r²SCAN + spin-orbit coupling run on Zr9Pt11 (space group #87), r2SCAN-relaxed structure finished: mean Fermi velocity = 2.37 ×10⁵ m/s
PBEsol run on Pd7Ga3 (space group #12), structure optimized with r2SCAN, axes chosen so that a > c > b finished: mean Fermi velocity = 5.30 ×10⁵ m/s